Calculated properties

| Crystal | Symmetry | System | Theory | Density of states within about 0.4 eV of the Fermi level [states/eV per atom] |
|---|---|---|---|---|
| PtAu15 | P-6m2 | neutral Au vacancy (site 3 of 5), 32-atom cell | DFT-HSE06 | 0.271 |